crystal & space group & case & functional & remark & result \\
\hline
HfO2/SiO2 on Si(001) (model 2) & - & Hf atom (bonded to 7 O at 2.02 to 2.79 Å; 4.2 Å into the amorphous HfO2 from the SiO2/HfO2 interface nearest the channel's upper face) in a stack & r2SCAN ΔSCF on HSE06 geometries & atoms' shifts narrowly missed their lab check; one small model of the interface; a final state kept from drawing electrons into an empty level; the frozen core made Hf's shifts 21% too large in test molecules & Hf 4f CLS vs. mean BE inside a-HfO2 0.34 eV \\
baddeleyite-type HfO2 & - & In–vacancy defect pair (In_Hf–V_O), charge +1, on the O site with 3 Hf at 2.04 to 2.14 Å, atom: Hf with 6 O at 2.02 to 2.15 Å, 2.3 Å from the defect & HSE06 ΔSCF on r2SCAN geometries & such values missed their lab check, which had only other elements; the frozen core may make Hf's shifts 10 to 20% too large & Hf 4f core-electron binding energy shift (ΔCEBE) relative to the pristine lattice 0.44 eV \\
amorphous In2O3 capped with amorphous HfO2 & - & Hf atom (bonded to 5 O at 1.97 to 2.46 Å and 1 N at 2.05 Å; bonded to the added N; 0.9 Å into the amorphous HfO2 from the interface) at an O vacancy with added NH (charge +4; 1.3 Å into the amorphous In2O3 from the interface) in a stack & PBEsol ΔSCF on HSE06 geometries & atoms' shifts narrowly missed their lab check; one small model of the interface; includes a wider rearrangement of the stack; atoms move off their sites; the passivant doesn't stay bonded at the defect; the frozen core made Hf's shifts 21% too large in test molecules & EB(Hf 4f, with defect) − EB(Hf 4f, same atom without defect) 0.33 eV; Hf 4f ΔBE, initial-state part (with defect minus without, same atom) 0.53 eV; ΔEB^final(Hf 4f), screening term only, vs. the same atom without the defect -0.20 eV \\
TiN(001)/a-HfO2/TiN(001) MIM structure with 5.2 added oxygen atoms per nm² & - & Hf atom (bonded to 7 O at 2.07 to 2.38 Å and 1 F at 2.61 Å; bonded to the added F; 3.4 Å into the amorphous HfO2 from the electrode's outer plane) at F on O's site (1.9 Å into the amorphous HfO2 from the electrode's outer plane) in a stack & PBEsol ΔSCF on r2SCAN geometries & atoms' shifts narrowly missed their lab check; one small model of the interface; the stack has a lower, rebuilt form; the frozen core made Hf's shifts 21% too large in test molecules & EB(Hf 4f, with defect) − EB(Hf 4f, same atom without defect) 0.08 eV; Hf 4f ΔBE, initial-state part (with defect minus without, same atom) 0.12 eV; ΔEB^final(Hf 4f), screening term only, vs. the same atom without the defect -0.04 eV \\
amorphous HfO2 on amorphous InGa3Zn2O8 & - & Hf atom (bonded to 6 O at 2.01 to 2.50 Å; 5.6 Å into the amorphous HfO2 from the interface) in a stack & PBEsol ΔSCF on HSE06 geometries & atoms' shifts narrowly missed their lab check; one small model of the interface; the frozen core made Hf's shifts 21% too large in test molecules & Hf 4f CLS vs. mean BE inside a-HfO2 -0.07 eV; initial-state (IS) term of the Hf 4f core-level shift (CLS) with the mean line inside the amorphous HfO2 taken as zero -0.11 eV; final-state part of the Hf 4f CLS (vs. a-HfO2 interior mean) 0.04 eV \\
HfO2 on InP(001) (In-term.) & - & Hf atom (bonded to 6 O at 2.01 to 2.25 Å; 1.8 Å into the amorphous HfO2 from the interface) in a stack & r2SCAN ΔSCF on HSE06 geometries & atoms' shifts narrowly missed their lab check; one small model of the interface; the frozen core made Hf's shifts 21% too large in test molecules & Hf 4f CLS vs. mean BE inside a-HfO2 0.01 eV \\
amorphous HfO2 on amorphous InGaZnO4 & - & Hf atom (bonded to 5 O at 1.95 to 2.12 Å; 2.8 Å into the amorphous HfO2 from the interface) in a stack & PBEsol ΔSCF on HSE06 geometries & atoms' shifts narrowly missed their lab check; one small model of the interface; the frozen core made Hf's shifts 21% too large in test molecules & Hf 4f CLS vs. mean BE inside a-HfO2 -0.16 eV; initial-state (IS) term of the Hf 4f core-level shift (CLS) with the mean line inside the amorphous HfO2 taken as zero -0.23 eV; final-state part of the Hf 4f CLS (vs. a-HfO2 interior mean) 0.07 eV \\
m-HfO2(001) on a-SiO2 & - & Hf atom (bonded to 7 O at 2.05 to 2.27 Å; 2.6 Å from the defect's centre; 1.0 Å into the monoclinic HfO2 from the interface) at an O vacancy with added 2 H (charge +4; 0.9 Å into the amorphous SiO2 from the interface) in a stack & r2SCAN ΔSCF on HSE06 geometries & atoms' shifts narrowly missed their lab check; one small model of the interface; includes a wider rearrangement of the stack; atoms move off their sites; the passivant doesn't stay bonded at the defect; the defect has rebonded away from its first site; the frozen core made Hf's shifts 21% too large in test molecules & EB(Hf 4f, with defect) − EB(Hf 4f, same atom without defect) 0.97 eV \\
ordered Hf0.5Zr0.5O2 & Pc & W replacing Hf, polar orthorhombic phase, Hf and Zr in alternate (001) planes, charge +2, atom: Hf with 7 O at 2.02 to 2.32 Å, 3.8 Å from the defect & PBEsol ΔSCF on r2SCAN geometries & such values missed their lab check, which had only other elements; the frozen core may make Hf's shifts 10 to 20% too large & Hf 4f core-electron binding energy shift (ΔCEBE) relative to the pristine lattice 0.35 eV \\
a-HfO2 on monolayer MoS2 & - & Hf atom (bonded to 6 O at 1.99 to 2.27 Å; 2.6 Å from the defect's centre; 5.1 Å into the amorphous HfO2 from the interface) at interstitial H (charge +1; 5.9 Å into the amorphous HfO2 from the interface) in a stack & r2SCAN ΔSCF on HSE06+D3(BJ) geometries & atoms' shifts narrowly missed their lab check; one small model of the interface; the frozen core made Hf's shifts 21% too large in test molecules & EB(Hf 4f, with defect) − EB(Hf 4f, same atom without defect) 0.48 eV \\
α-quartz SiO2 & P3221 & Hf–O defect pair (Hf_Si–O_i), charge -2, atom: Hf with 5 O at 1.96 to 2.07 Å, part of the defect & PBEsol ΔSCF on r2SCAN geometries & such values missed their lab check, which had only other elements; the frozen core may make Hf's shifts 10 to 20% too large & Hf 4f XPS chemical shift vs. Hf on the Si site (q = 0) -2.35 eV \\
InGaZnO4 & P2/m & Hf–vacancy defect pair (Hf_In–V_Ga), Ga and Zn ordered in rows, charge -2, on the In site with 6 O at 2.15 to 2.21 Å, atom: Hf with 7 O at 1.97 to 2.41 Å, part of the defect & HSE06 ΔSCF on r2SCAN geometries & such values missed their lab check, which had only other elements; the frozen core may make Hf's shifts 10 to 20% too large & Hf 4f XPS chemical shift vs. Hf on the Ga site (q = +1) -0.83 eV \\
layer of (100)-oriented o-Hf0.5Zr0.5O2 with an amorphous SiO2 underlayer & - & Hf atom (bonded to 6 O at 2.05 to 2.10 Å; 2.3 Å from the defect's centre; 4.2 Å into the orthorhombic Hf0.5Zr0.5O2 from the interface) at an O vacancy (charge +2; 3.0 Å into the orthorhombic Hf0.5Zr0.5O2 from the interface) in a stack & HSE06 ΔSCF & atoms' shifts narrowly missed their lab check; one small model of the interface; the alloy is an ordered stand-in; the frozen core made Hf's shifts 21% too large in test molecules & EB(Hf 4f, with defect) − EB(Hf 4f, same atom without defect) 0.49 eV \\
amorphous In3GaZn2O8 capped with amorphous HfO2 & - & Hf atom (bonded to 5 O at 1.92 to 2.14 Å; 4.0 Å into the amorphous HfO2 from the interface) in a stack & r2SCAN ΔSCF on HSE06 geometries & atoms' shifts narrowly missed their lab check; one small model of the interface; the frozen core made Hf's shifts 21% too large in test molecules & Hf 4f CLS vs. mean BE inside a-HfO2 -0.22 eV \\
HfO2 on GaN(0001) & - & Hf atom (bonded to 4 O at 2.03 to 2.25 Å and 1 N at 2.21 Å; 1.1 Å into the amorphous HfO2 from the interface at the N face (000-1) of GaN) in a stack & HSE06 ΔSCF & atoms' shifts narrowly missed their lab check; one small model of the interface; the frozen core made Hf's shifts 21% too large in test molecules & Hf 4f CLS vs. mean BE inside a-HfO2 0.42 eV \\
amorphous HfO2 on amorphous Al2O3 & - & Hf atom (bonded to 6 O at 1.99 to 2.71 Å; 3.6 Å from the defect's centre; 0.7 Å into the amorphous HfO2 from the interface) at an O vacancy (charge +2; 4.1 Å into the amorphous HfO2 from the interface) in a stack & PBEsol ΔSCF on HSE06 geometries & atoms' shifts narrowly missed their lab check; one small model of the interface; the frozen core made Hf's shifts 21% too large in test molecules & EB(Hf 4f, with defect) − EB(Hf 4f, same atom without defect) 0.74 eV; Hf 4f ΔBE, initial-state part (with defect minus without, same atom) 0.75 eV; ΔEB^final(Hf 4f), screening term only, vs. the same atom without the defect -0.01 eV \\
monoclinic HfO2(010) between Pt(111) electrodes & - & Hf atom (bonded to 6 O at 2.00 to 2.23 Å; 3.0 Å into the monoclinic HfO2(010) from the electrode's outer plane) in a stack & PBEsol ΔSCF on r2SCAN geometries & atoms' shifts narrowly missed their lab check; one small model of the interface; the shift's zero is unsure by a few tenths of an eV; the frozen core made Hf's shifts 21% too large in test molecules & hafnium 4f binding energy minus its average over the monoclinic HfO2(010) region 3 to 5.5 Å away from the metal -0.28 eV; Hf 4f core-level shift in the initial-state approximation, relative to the average for atoms 3 to 5.5 Å from the metal in monoclinic HfO2(010) 0.00 eV; core-hole screening contribution to the Hf 4f binding-energy shift, referenced to the mean line in monoclinic HfO2(010) between 3 and 5.5 Å from the metal -0.28 eV \\
a-HfO2 on monolayer WSe2 & - & Hf atom (bonded to 8 O at 1.92 to 2.75 Å; 2.6 Å into the amorphous HfO2 from the interface) in a stack & HSE06 ΔSCF on HSE06+D3(BJ) geometries & atoms' shifts narrowly missed their lab check; one small model of the interface; the frozen core made Hf's shifts 21% too large in test molecules & Hf 4f CLS vs. mean BE inside a-HfO2 -0.20 eV \\